Task: estimate the rev-vdW-DF2 result for the loss of one F atom from adsorbed WF₅ to the W(110) surface, leaving WF₄* and F* (remark: the saddle is mainly another motion than the bond's breaking).
Answer: tungsten-fluorine distance in the activated complex (bond being broken) 2.09 Å, ν‡ (magnitude of the imaginary frequency, fixed slab) 60 cm^-1, Bader charge on the adsorbate in the transition state (net) -1.43 e and ZPE correction to Ea,fwd 0.00 eV